Computed values

r2SCAN+rVV10 run on Sc2TeSe2 [Immm] finished: K/G = 1.52, longitudinal sound velocity = 4.41 km s⁻¹, transverse speed of sound = 2.61 km s⁻¹, mean sound velocity v_m = 2.89 km s⁻¹, Debye characteristic temperature = 288 K, glass limit of κ_lat = 0.60 W m⁻¹ K⁻¹
r2SCAN meta-GGA run on GaIrMn2 [P4/mmm] (remark: metallic, and in good metals electrons carry most of the heat) finished: K/G = 2.16, longitudinal sound velocity = 4.79 km s⁻¹, transverse speed of sound = 2.56 km s⁻¹, mean sound velocity v_m = 2.86 km s⁻¹, Debye characteristic temperature = 354 K, glass limit of κ_lat = 0.95 W m⁻¹ K⁻¹
r2SCAN meta-GGA run on GaIrRhCa2 [Imm2] (remark: metallic, and in good metals electrons carry most of the heat) finished: K/G = 2.37, longitudinal sound velocity = 4.47 km s⁻¹, transverse speed of sound = 2.32 km s⁻¹, mean sound velocity v_m = 2.60 km s⁻¹, Debye characteristic temperature = 283 K, glass limit of κ_lat = 0.68 W m⁻¹ K⁻¹
r2SCAN meta-GGA run on Rh3Fe4 [I4/mmm] (remark: metallic, and in good metals electrons carry most of the heat) finished: K/G = 2.28, longitudinal sound velocity = 5.79 km s⁻¹, transverse speed of sound = 3.05 km s⁻¹, mean sound velocity v_m = 3.41 km s⁻¹, Debye characteristic temperature = 430 K, glass limit of κ_lat = 1.2 W m⁻¹ K⁻¹